DFT results

Compound  System  Functional  Remark  Infrared intensity (per cell, summed over both in-plane directions) [km/mol]
otherwise H-covered Si(110)  band of the bend of SiH bonded to three Si (mixed with the wag of PH2 bonded to Si; 7 modes per cell) at the reacting site after the step PH3(g) → PH2* + H* (at two bonded surface atoms (bare Si and bare Si)), 1.3 nm² cell  DFT-PBEsol  not checked against measurements; the product may have lower forms; rough, from few k-points  1700